Task: estimate the r2SCAN meta-GGA result for Pd$_{3}$NaGe$_{2}$ [Imma].
Answer: reflectance (450 nm) 48 %, reflectance (550 nm) 46 %, reflectance (633 nm) 50 % and reflectance (650 nm) 51 %

Task: estimate the r²SCAN+U result for Mn$_{6}$Mg$_{4}$CsO$_{15}$ [Im$\bar{3}$m].
Answer: reflectance (450 nm) 16 %, reflectance (550 nm) 10 %, reflectance (633 nm) 8 % and reflectance (650 nm) 7 %

Task: estimate the r2SCAN meta-GGA result for GaNi$_{7}$B$_{2}$ [I4/mmm].
Answer: reflectance (450 nm) 56 %, reflectance (550 nm) 59 %, reflectance (633 nm) 60 % and reflectance (650 nm) 62 %

Q: What does r2SCAN meta-GGA give for Ga$_{2}$Zn$_{2}$Au$_{7}$ [C2/m]?
A: The reflectance (450 nm) is 63 %, the reflectance (550 nm) is 67 %, the reflectance (633 nm) is 70 % and the reflectance (650 nm) is 70 %.

Q: What does r2SCAN meta-GGA give for IrLaGeSi [Cmcm]?
A: The reflectance (450 nm) is 42 %, the reflectance (550 nm) is 46 %, the reflectance (633 nm) is 47 % and the reflectance (650 nm) is 47 %.

Task: estimate the r2SCAN meta-GGA result for Cr$_{4}$CaC$_{4}$ [I4/m].
Answer: reflectance (450 nm) 41 %, reflectance (550 nm) 47 %, reflectance (633 nm) 48 % and reflectance (650 nm) 48 %

Task: estimate the r2SCAN meta-GGA result for Sc2Hf2Ag [I4/mmm].
Answer: reflectance (450 nm) 43 %, reflectance (550 nm) 55 %, reflectance (633 nm) 60 % and reflectance (650 nm) 60 %

Q: What does r2SCAN meta-GGA give for BiAu$_{3}$Ca$_{2}$ [P6/mmm]?
A: The reflectance (450 nm) is 41 %, the reflectance (550 nm) is 36 %, the reflectance (633 nm) is 48 % and the reflectance (650 nm) is 52 %.

Q: What does r2SCAN meta-GGA give for Bi$_{2}$Ag$_{3}$Pd$_{4}$ [P$\bar{3}$m1]?
A: The reflectance (450 nm) is 47 %, the reflectance (550 nm) is 52 %, the reflectance (633 nm) is 53 % and the reflectance (650 nm) is 54 %.

Task: estimate the r2SCAN meta-GGA result for La2TiIr4Ga3 [P-4m2].
Answer: reflectance (450 nm) 51 %, reflectance (550 nm) 49 %, reflectance (633 nm) 48 % and reflectance (650 nm) 49 %

Task: estimate the r2SCAN meta-GGA result for Pt$_{14}$PdMg [P4/mmm].
Answer: reflectance (450 nm) 68 %, reflectance (550 nm) 76 %, reflectance (633 nm) 79 % and reflectance (650 nm) 79 %

Q: What does r2SCAN meta-GGA give for NiCo$_{2}$ [Immm]?
A: The reflectance (450 nm) is 64 %, the reflectance (550 nm) is 60 %, the reflectance (633 nm) is 65 % and the reflectance (650 nm) is 66 %.

Task: estimate the r2SCAN meta-GGA result for ZnRuMn$_{2}$N [P4/mmm].
Answer: reflectance (450 nm) 45 %, reflectance (550 nm) 53 %, reflectance (633 nm) 58 % and reflectance (650 nm) 57 %

Q: What does r²SCAN+rVV10 give for CoRuS2 [P-4m2]?
A: The reflectance (450 nm) is 45 %, the reflectance (550 nm) is 49 %, the reflectance (633 nm) is 47 % and the reflectance (650 nm) is 47 %.

Q: What does r2SCAN meta-GGA give for Pd$_{4}$HfSc$_{3}$ [R$\bar{3}$m]?
A: The reflectance (450 nm) is 21 %, the reflectance (550 nm) is 40 %, the reflectance (633 nm) is 58 % and the reflectance (650 nm) is 60 %.

Q: What does r2SCAN meta-GGA give for IrZr$_{4}$N$_{2}$ [Cmcm]?
A: The reflectance (450 nm) is 41 %, the reflectance (550 nm) is 49 %, the reflectance (633 nm) is 57 % and the reflectance (650 nm) is 58 %.